First-principles data

Sc$_2$In$_2$Al$_2$GaN$_7$ (space group Cm) by r2SCAN meta-GGA -> electron band mass 1.04 m_e
Cs$_2$SnCl$_4$I$_2$ (space group I4/mmm) by SCAN+rVV10 -> electron band mass 0.49 m_e
ordered Ba$_{0.5}$Ca$_{0.5}$As (space group P$\bar{6}$m2) by HSE06 hybrid DFT -> electron band mass 0.21 m_e
Ba$_2$Cu$_2$SSe$_2$ (space group P$\bar{1}$) by r2SCAN meta-GGA (remark: doubtful) -> electron band mass 0.37 m_e
monoclinic Mg₆SeSTe₄ (space group Cm, No. 8) by r2SCAN meta-GGA -> electron band mass 0.22 m_e
ZnAlGaSeTe3 (space group P1) by HSE06 hybrid DFT -> electron band mass 0.40 m_e
YScAl$_2$O$_6$ (space group Pmn2$_1$) by r²SCAN+D3(BJ)-ATM -> electron band mass 5.67 m_e
ordered Cs$_{0.5}$Rb$_{0.5}$BrF (space group I4mm) by r2SCAN meta-GGA -> electron band mass 1.40 m_e
PbBrI (space group P-62m) by DFT-LDA -> electron band mass 0.25 m_e
RbKCdO$_2$ (space group I4mm) by r2SCAN meta-GGA -> electron band mass 0.71 m_e
Li$_4$BaAs$_2$ (space group R$\bar{3}$m) by GGA-PBEsol -> electron band mass 0.39 m_e
Rb$_2$In$_2$As$_2$O (space group C2/m) by GGA-PBEsol -> electron band mass 0.13 m_e
Ba$_2$SrS$_3$ (space group Immm) by DFT-LDA (remark: doubtful) -> electron band mass 0.41 m_e
KCaAs (space group P4/nmm) by GGA-PBEsol -> electron band mass 0.24 m_e
PdTeO3 (space group P21/m) by r2SCAN meta-GGA -> electron band mass 0.64 m_e
ScAsO$_3$ (space group R3m) by WC -> electron band mass 1.07 m_e